Calculated properties

Task: estimate the ωB97M-V//ωB97X-D3(BJ) result for the gas-phase dissociative ionization e⁻ + TaCl4(hfac) → TaCl3(hfac)⁺ + Cl + 2 e⁻ (hfac: hexafluoroacetylacetonato) (remark: not checked against measurements).
Answer: thermodynamic threshold energy at 0 K 10.73 eV

Q: What does transition-state theory on PBEsol give for a lone Al adatom at a square-microfaceted A step on Hf(0001) (remark: the same calculation in r2SCAN+rVV10 missed its lab check on barriers)?
A: The interlayer mass-transport rate per path, hopping mechanism, downward, at 25 °C is 5.4e-06 s⁻¹, the interlayer mass-transport rate per path, hopping mechanism, downward, at 100 °C is 0.023 s⁻¹, the interlayer mass-transport rate per path, hopping mechanism, downward, at 250 °C is 300 s⁻¹ and the interlayer mass-transport rate per path, hopping mechanism, downward, at 400 °C is 59000 s⁻¹.

Q: What does rev-vdW-DF2//r²SCAN+rVV10 give for the reaction NH3(g) → NH2* + H* (dissociative adsorption) at two bonded surface atoms (bare C and bare C) on otherwise hydrogen-terminated diamond(110) (periodic surface cell, 1.07 nm²) (remark: not checked against measurements)?
A: The E_ads before reaction (negative = bound) is -0.23 eV and the reaction energy relative to the separated reactants is -1.87 eV.

Q: What does LAK on r²SCAN geometries give for a Ga atom (bonded to 4 O at 1.83 to 1.97 Å) in In-Ga-Zn oxide (amorphous, 3:1:1 metal atomic ratio) (non-defective cell, melt-quench realization 5) (remark: such values missed their lab check; a learned potential made the glass)?
A: The ⁷¹Ga quadrupole coupling C_Q (eQV_zz/h) is 23.4 MHz.

Task: estimate the harmonic transition-state theory on optB88-vdW//rev-vdW-DF2 result for Ti(C₆H₆)₂* dissociation into Ti(C₆H₆)* and C₆H₆* on the Si/Ti-terminated Ti₅Si₃(0001) surface (remark: the same calculation in rev-vdW-DF2 missed its lab check on barriers; the program warned about an electronic state).
Answer: log10 of the backward rate constant in site⁻¹ s⁻¹ at 300 °C and unit coverages -6.0

Task: estimate the BEEF-vdW on rescaled rev-vdW-DF2 geometries result for H diffusion in Rh toward the stepped (211) surface (1.4 H/nm², most stable site at 2.15–4.3 Å depth → most stable site at depth ≤ 2.15 Å) (remark: the same calculation in rev-vdW-DF2 missed its lab check).
Answer: overall electronic energy barrier (w/o ZPVE) 0.39 eV

Task: estimate the rev-vdW-DF2 result for the Si₂H₆ adsorbate on the Si termination of NiSi₂(111) with an existing CH₂CHCH₂ adlayer (5.2 CH₂CHCH₂ nm⁻²) (cell cross-section 1.15 nm^2) (remark: the surface itself rearranges; the layer rearranges into a lower form than its reference; the search may have missed a lower arrangement of the layer).
Answer: maximum Si-H bond length within the adsorbate 1.50 Å and d_Si–Si of the adsorbed species 2.35 Å

Task: estimate the r²SCAN molecular dynamics result for one impact of a neutral 25 eV Ar atom on monolayer of WSe2 (incident along the normal, on a line that passes 0.51 Å from Se at the top and 1.48 Å from W 1.7 Å below the top, slab at 0 K, depths below the host's highest atom, negative above it) (remark: one trajectory, not a mean).
Answer: kinetic energy (KE) of the substrate atoms at a simulation time of 140.8 fs 4.06 eV and kinetic energy (KE) of the substrate atoms at a simulation time of 354.9 fs 4.84 eV

Q: What does r²SCAN+rVV10 give for the reaction (O)2BCl* + H2O → (O)2B(OH)* + HCl (co-reactant's ligand exchange; following O-H* + BCl3 → O-BCl2* + HCl and then O-H* + O-BCl2* → (O)2BCl* + HCl; the grafted B is bonded to two O of the surface) on a-SiO₂ slab with a surface OH concentration of 4.1 per nm² (slab area 1.45 nm² per cell) (remark: this method missed its lab check on barriers; one patch of a glass that a learned potential made)?
A: The reaction barrier with respect to the adsorbed initial state is 0.39 eV, the ΔE‡ relative to separated reactants is -0.14 eV, the ΔE‡_rev (adsorbed products → TS) is 0.65 eV and the overall E_a (max. rise from any state to a later state, incl. desorption) is 0.39 eV.

Q: What does r²SCAN+rVV10//rev-vdW-DF2 give for loss of one H atom from adsorbed SiH₃CH₃ to the surface, forming SiH₂CH₃* and H*, on Si-terminated Mo₅Si₃(110) (remark: the same calculation in rev-vdW-DF2 missed its lab check; the barrier may be too low, as DFT didn't follow the whole path; it probably has a faster way to split)?
A: The activation energy (E_a) relative to the adsorbed reactant state is 0.03 eV and the transition-state level on the energy profile, with the gas-phase reactant as zero is -1.35 eV.

Task: estimate the RPBE result for an ordered alloy with Bi on 1 of 16 Ge sites in Ge in Fd-3m (neutral Ge15Bi cell of symmetry F-43m, in tension along [111], other stresses relaxed).
Answer: true stress in tension at 15% strain 8.52 GPa, true stress in tension at 16.2% strain 8.63 GPa, true stress in tension at 17% strain 8.63 GPa, true stress in tension at 17.5% strain 8.55 GPa, true stress in tension at 18.1% strain 8.50 GPa and true stress in tension at 18.8% strain 8.06 GPa

Task: estimate the r²SCAN molecular dynamics result for one impact of a neutral 15 eV Ar atom on bare MgO(100) slab (incidence angle 0°, b = 1.09 Å from the top O and b = 1.11 Å from the top Mg, T_slab = 0 K, depth below the uppermost host atom, negative above) (remark: the total energy wasn't well conserved; one trajectory, not a mean).
Answer: kinetic energy of the projectile at t = 1.3 fs 15.04 eV, kinetic energy of the projectile at t = 8.9 fs 15.05 eV, kinetic energy of the projectile at t = 16.6 fs 14.88 eV, kinetic energy of the projectile at t = 24.3 fs 13.41 eV, kinetic energy of the projectile at t = 33.2 fs 6.63 eV and kinetic energy of the projectile at t = 35.5 fs 4.49 eV

Q: What does r²SCAN give for a Ga atom (neighbours O at 1.82, 1.83, 1.86 and 1.89 Å; nearest metal Ga at 2.90 Å; 4.24 Å from the defect) at an O vacancy with one H 2.5 Å away (charge 0; as H on metal; the missing O was bonded to 2 Ga and 1 Zn; the metals nearest to the vacant site are Ga at 1.7 Å, Ga at 1.8 Å, Zn at 2.4 Å, Ga at 2.9 Å and Ga at 3.1 Å) in non-crystalline Ga-Zn oxide of metal composition Ga:Zn = 5:1 (remark: a learned potential made the glass; this form is never the stable one in HSE06)?
A: The s-orbital spin population in the atom's PAW sphere is 0.001 electrons, the p component of the local spin magnetization in the PAW sphere is 0.002 electrons and the d-projected spin population within the atomic PAW sphere is 0.001 electrons.

Q: What does r²SCAN+rVV10 give for a loss peak (mostly the bend of OH bonded to Ga and In) in the infrared difference spectrum (after less before, reacting groups only, field normal to the surface, 20 cm-1 line width) of the step O-AlCl2* + H2O → O-AlCl(OH)* + HCl (earlier: AlCl3 monomer binds at O-H and loses Cl as HCl) on amorphous InGaZnO4 with 6.9 OH per nm² (1.2 nm² cell) (remark: not checked against measurements; one small patch, and a learned potential made the glass; noisy force constants; the product may have lower forms)?
A: The magnitude of the negative IR difference peak per cell, as the intensity of one line of equal height is 5.6 km/mol.

Task: estimate the HSE06 on r²SCAN geometries result for an O atom (bonded to 2 In and 2 Zn; 3.71 Å from the defect) at an O vacancy holding one H (charge +1; as H on metal; the missing O was bonded to 3 In and 1 Zn; nearest metals In at 2.1 Å, In at 2.2 Å, In at 2.5 Å, Zn at 2.7 Å and In at 3.6 Å) in amorphous In-Zn oxide (In:Zn = 2:1) (remark: such values missed their lab check; a learned potential made the glass; includes a lasting rearrangement of the glass).
Answer: C_Q (e²qQ/h) of ¹⁷O -3.24 MHz

Task: estimate the r²SCAN+rVV10 result for the etch step CHF3(g) → CHF2 (on 1 As) + F (on 1 Ga) (CHF3 breaking its C-F bond) on adsorbate-free GaAs(110) (supercell cross-section 1.35 nm²) (remark: not checked against measurements).
Answer: adsorption energy E_ads before reaction (negative = exothermic) -0.29 eV and reaction energy from separated reactants to product -0.68 eV

Task: estimate the r²SCAN result for an O atom (bonded to 2 In and 1 Zn; 3.80 Å from the defect) at an O vacancy holding two H (charge +2; as one H on metal and a hydroxyl; the missing O was bonded to 4 In; nearest metals In at 2.1 Å, In at 2.3 Å, In at 2.5 Å, In at 2.6 Å and Ga at 3.3 Å) in amorphous In-Ga-Zn oxide (In:Ga:Zn = 4:1:1) (remark: not checked against measurements; a learned potential made the glass; without the cell's charged background, about 0.2 eV higher per unit of positive charge; with the core hole its sign may differ).
Answer: initial-state contribution to the O 1s binding energy shift from the average over O atoms in the defect-free film 0.01 eV and change in the atom's initial-state O 1s binding energy on introducing the defect 0.34 eV

Q: What does RPBE//r²SCAN+rVV10 give for the etch step (*Si)3SiBr + H2O(g) → (*Si)2SiBr(OH) + *SiH (H2O breaking the Si-Si back bond) on Br/Si(111) at a coverage of one Br on every top-layer Si atom (supercell cross-section 1.15 nm²) (remark: r2SCAN+rVV10 missed its lab check on barriers; a higher saddle may lie on the way)?
A: The activation energy E_a with respect to the adsorbed reactant state is 3.23 eV.

Q: What does r²SCAN give for the F-43m InSb host with silicon incorporated at 6.25% of the antimony lattice positions (9.0×10²⁰ cm⁻³) (periodic impurity array (q = 0), undoped r2SCAN+rVV10 latt. params., w/o SOC) (remark: not checked against measurements)?
A: The ε_v − ε_F for the undoped host with a jellium background at matched hole concentration is 0.305 eV.

Task: estimate the GGA-PBEsol result for O atoms dispersed at random in the lattice interstices of Mo₃Al in Pm3̄n (12.0 defects per 100 lattice sites).
Answer: density of states at the Fermi level 0.53 states/(eV atom)

Task: estimate the harmonic transition-state theory on r²SCAN+rVV10//rev-vdW-DF2 result for the reaction Ru(C6H6)(tmm)* → Ru(cyclo[CCHCHCHCHCH])(tmm)* + H* on Ru(0001) precovered with 7.5 CO per nm² (1.59 nm² cell, tmm: trimethylenemethane) (remark: the same calculation in rev-vdW-DF2 missed its lab check on clean surfaces' barriers; may be too fast, as any rise to the separated fragments isn't counted).
Answer: log10(k_f/s⁻¹) at 200 °C 4.8, log10(k_f/s⁻¹) at 300 °C 6.3 and log10(k_f/s⁻¹) at 400 °C 7.3

Task: estimate the RPBE//r²SCAN+rVV10 result for the reaction C(CH3)3* → H* + CH2C(CH3)2(g) (β-hydride elimination; the group's β H atom goes to the In atom that bore the alkyl) at two bonded surface atoms (In-C(CH3)3 and bare Sb) on otherwise bare InSb(110) (periodic surface cell, 1.80 nm²) (remark: not checked against measurements).
Answer: reaction energy ΔE_r to the isolated products 0.20 eV

Q: What does transition-state theory with Eckart tunneling on ωB97M-V//ωB97X-D3(BJ) give for the gas-phase ligand exchange Ti(CH3)Cl3 + SiH3N(CH3)2 → Ti(N(CH3)2)Cl3 + SiH3CH3 (remark: not checked against measurements)?
A: The log10(k_∞/cm³ molecule⁻¹ s⁻¹) at 100 °C is -27.3, the log10(k_∞/cm³ molecule⁻¹ s⁻¹) at 200 °C is -25.2, the log10(k_∞/cm³ molecule⁻¹ s⁻¹) at 300 °C is -23.8 and the log10(k_∞/cm³ molecule⁻¹ s⁻¹) at 400 °C is -22.8.

Q: What does HSE06 give for hydrogen at an interstitial site paired with gallium incorporated on the hafnium sublattice (Hᵢ–Ga_Hf) in HfZrO₄ in Pc (polar orthorhombic phase, Hf and Zr in alternate (001) planes, charge -1, spin 1/2, about C1 symmetry, nucleus: Hf with 7 O at 2.05 to 2.25 Å, 3.39 Å from the atom with the most spin) (remark: this charge is never the stable one)?
A: The spin-up minus spin-down electron count in the atom's Voronoi cell is 0.003 electrons and the d-orbital spin population in the atom's PAW sphere is 0.003 electrons.

Task: estimate the PBEsol on rescaled r²SCAN geometries result for an unsupported 0.67-nm-thick nanosheet with (100) faces, made of NbP in I4₁md (4-atomic-layer slab, ordered N adsorption on the top side at a coverage of 2.6 × 10¹⁴ atoms/cm²) (remark: functionals differ widely on its moments).
Answer: maximum atomic magnetic moment 0.00 μB

Q: What does optB86b-vdW give for monolayer WS2 on a polar monolayer of α-In2Se3 (√7×√7 on 2×2 cells, rotated by 19°, the polar layer strained to fit, the polar layer's dipole away from WS2, which lies on its sixfold side) (remark: not checked against measurements)?
A: The calculated bandgap is 0.27 eV.

Task: estimate the PBEsol on HSE06 geometries result for indium incorporated on the tin sublattice paired with indium incorporated on the tin sublattice (In_Sn–In_Sn) in rutile SnO₂ in P4₂/mnm (charge 0, spin 1, about Cs symmetry, nucleus: Sn with 6 O at 2.01 to 2.13 Å, 2.13 Å from the atom with the most spin) (remark: not a gapped ground state in this method; the isotropic part lacks core polarization).
Answer: isotropic component of the tin-119 hyperfine tensor 96.1 MHz and ¹¹⁹Sn dipolar hyperfine coupling T (A∥ = a_iso + 2T) 2.34 MHz

Q: What does r²SCAN give for a Si vacancy with added H near the interface of Si3N4 on Si(001) (3.8 Å into the Si from interface 1) (remark: one site in one model; the passivant doesn't stay bonded at the defect; includes a wider rearrangement of the stack; the same calculation in HSE06 missed its lab check)?
A: The energy of the +1/0 charge transition level above the valence-band maximum of silicon is 0.38 eV.

Q: What does a mean-field microkinetic model on rev-vdW-DF2 (worse than guessing on published processes) give for RuSi thermal ALD (RuCl₄/purge/SiHCl₃/purge/H₂/purge) on RuSi(110) (CsCl-type, Ru/Si-terminated) (doses: 10 Pa for 2 s then 100 Pa for 10 s then 100 Pa for 10 s, with 5 s purges) (remark: this model missed its lab check; growth from the precursor alone may be false; some by-products' volatility is assumed; a dose's limit may be the assumed depth at some temperatures; near this end, the deposit may be partly another silicide or the metal)?
A: The high-temperature end of the ALD window for a scan from 50 to 400 °C is 325 °C.

Q: What does r²SCAN give for an O atom (bonded to 1 In, 1 Ga and 1 Zn; 3.29 Å from the defect) at an O vacancy (charge +2; the missing O was bonded to 1 Ga and 3 Zn; nearest metals Ga at 1.8 Å, Zn at 2.0 Å, Zn at 2.3 Å, Zn at 2.5 Å and Ga at 2.9 Å) in amorphous In-Ga-Zn oxide (In:Ga:Zn = 1:1:4) (remark: not checked against measurements; a learned potential made the glass; without the cell's charged background, about 0.2 eV higher per unit of positive charge; with the core hole its sign may differ)?
A: The initial-state contribution to the O 1s binding energy shift from the average over O atoms in the defect-free film is 0.00 eV and the change in the atom's initial-state O 1s binding energy on introducing the defect is 0.07 eV.

Task: estimate the RPBE//rev-vdW-DF2 result for CH₃C(ads) → CH₂C(ads) + H(ads) on NiSi(010) (Ni/Si termination, b < a < c) (remark: not checked against measurements).
Answer: ΔE of reaction with adsorbates at infinite separation -0.02 eV

Q: What does detailed balance with unit sticking on r²SCAN+rVV10//rev-vdW-DF2 give for Hacac adsorbed on Al-terminated Ni2Al3(10-11) (Hacac: acetylacetone (enol)) (remark: the same calculation in rev-vdW-DF2 missed its lab check on binding energies)?
A: The log10 of the desorption rate constant in s⁻¹ at 200 °C is -12.7, the log10 of the desorption rate constant in s⁻¹ at 300 °C is -7.1 and the log10 of the desorption rate constant in s⁻¹ at 400 °C is -3.2.